Task: estimate the rev-vdW-DF2 result for MoF₆ on Zn-precovered Mo(110) (14.3 Zn/nm²) (1.12 nm² cell) (remark: this method missed its lab check on clean surfaces).
Answer: adsorption energy, with more negative values meaning stronger binding -1.60 eV and ΔΔE_ads vs. clean surface (positive = weaker binding) 1.00 eV